the gas-phase reaction Ru(CO)4(N2) → Ru(CO)4 + N2; ωB97M-V//PBE0-D3(BJ) (remark: this method missed its lab check); ΔGr at 298 K and 1 bar: -16 kJ/mol